{"formula": "PtSSe", "case": "ultrathin sheet", "xc": "MS2", "remark": "doubtful", "WF [eV]": 4.72}
{"formula": "ZnSc2S4", "case": "sheet", "xc": "PW91", "remark": "doubtful", "WF [eV]": 6.67}
{"formula": "ordered Zr0.5Ti0.5SSe", "case": "ultrathin sheet", "xc": "GGA-PBEsol", "WF [eV]": 5.49}
{"formula": "MoReSe4", "case": "sheet, on the lattice of MoReS4", "xc": "r²SCAN", "WF [eV]": 4.36}
{"formula": "SnMoS4", "case": "sheet", "xc": "GGA-PBE", "WF [eV]": 6.14}
{"formula": "CoI2 (cobalt(II) iodide)", "case": "ultrathin sheet, in the unit cell of FeI2", "xc": "GGA-PBEsol", "WF [eV]": 4.71}
{"formula": "SnSe2 (tin diselenide)", "case": "ultrathin sheet", "xc": "GGA-PBE", "WF [eV]": 5.86}
{"formula": "HfS2Se2Sn", "case": "ultrathin sheet", "xc": "LDA", "WF [eV]": 6.27}
{"formula": "Hf2Se8TaZr", "case": "ultrathin sheet", "xc": "WC", "WF [eV]": 5.14}
{"formula": "MoTe2 (molybdenum ditelluride)", "case": "ultrathin sheet, ε_biax = -1.6% in plane", "xc": "GGA-PBE", "WF [eV]": 4.33}
{"formula": "Se4SnV", "case": "ultrathin sheet, ε_biax = +1.6% in plane", "xc": "GGA-PBE", "WF [eV]": 5.52}
{"formula": "Si (silicon)", "case": "ultrathin sheet", "xc": "GGA-PBEsol", "WF [eV]": 4.65}